DFT results

When a surface Co atom (bonded to 9 Co, and to Ru of the adsorbate; 0.1 Å below the adsorbate-free surface's top heavy atom) beside the adsorbed product of the step Ru(dmbd)(CO)3 → Ru(dmbd)(CO)2* + CO* (dmbd = 2,3-dimethylbutadiene) on adsorbate-free Co (0001) facet (adsorbed at an areal density of 1.19/nm²) is calculated with r²SCAN ΔSCF on r²SCAN+rVV10 geometries (remark: its lab check passed, but had no case like this; its calibration, in a metal, may not carry over; the product may have lower forms; about the mean of a spin-split line), the Co 2p3/2 BE (vs. E_F, one-point calibration to experiment) is 778.44 eV.

We ran RPBE ΔSCF on r²SCAN+rVV10 geometries on a surface Co atom (bonded to 7 Si, and to Sn of the adsorbate; 0.4 Å below the adsorbate-free surface's top heavy atom) beside reacted Sn(NMe2)4 (split into C6H18N3Sn (on Co and Si) and C2H6N (on Si)) on clean Si-Co-Si trilayer-terminated CoSi2(111) (adsorbed at an areal density of 0.91/nm²) (remark: its lab check passed, but had no case like this; its calibration, in a metal, may not carry over; other products may be lower) and found that its Co 2p3/2 BE (vs. E_F, one-point calibration to experiment) is 778.39 eV.